Sn2CdO3 (Pmn21), lattice parameters set to Sn2MgO3 values; HSE06+D3(BJ); calculated lowest direct band-gap energy E_dir: 1.339 eV
KAgHgS2 (C2/m); HSE; calculated lowest direct band-gap energy E_dir: 1.213 eV
Sr3Ga2O6 (R-3c); HSE; calculated lowest direct band-gap energy E_dir: 3.959 eV
Na2Nb2Se3O (P3m1); LDA; calculated lowest direct band-gap energy E_dir: 1.095 eV
tetragonal tungsten trioxide (P4/ncc), under uniaxial strain of +0.75% in the [001] direction; WC; calculated lowest direct band-gap energy E_dir: 0.893 eV [experiment: unstrained WO3 (P21/c): smallest direct gap = 3.5 eV (direct optical gap, photoelectrochemical)]
LuAl2CNO (R-3m); HSE; calculated lowest direct band-gap energy E_dir: 2.137 eV
Cu2HfS2Se (C2/m); LMBJ; calculated lowest direct band-gap energy E_dir: 1.114 eV
Pb2Sn6Se7S (Cm), +1% biaxial strain in the (010) plane; r2SCAN+rVV10; calculated lowest direct band-gap energy E_dir: 0.774 eV
SnPt3S8 (C2/m), lattice parameters set to SnPt3Se8 values; r2SCAN+D3(BJ); calculated lowest direct band-gap energy E_dir: 1.383 eV
PdPtSe2O6 (P-1); B1WC; calculated lowest direct band-gap energy E_dir: 2.759 eV
PoBiBr (P3m1), +3% uniaxial strain along [11-20], other dimensions held; HSE06+D3; calculated lowest direct band-gap energy E_dir: 1.195 eV; median energy of optical transitions: 3.852 eV; energy relative to the unstrained structure: 3.897 meV/atom; uniaxial stress σ (positive in tension): 1.412 GPa
C22H12S4 (P-1), at p = 3 GPa; r2SCAN+rVV10; calculated lowest direct band-gap energy E_dir: 1.524 eV